1. ZnCo3Ca2 (R-3m, #166): LDA calculated bandgap 0.00 eV
2. ordered Ge2.5Si2.5C2 (R3m, #160): MACE-MPA-0 (machine-learned potential) elastic modulus C44 42.61 GPa, ν (Hill average) 0.326, empirical Vickers hardness estimate 6.088 GPa, longitudinal sound speed in the polycrystalline material 6.070 km s⁻¹, polycrystalline transverse sound velocity 3.083 km s⁻¹, Debye temperature from elastic wave velocities 413.2 K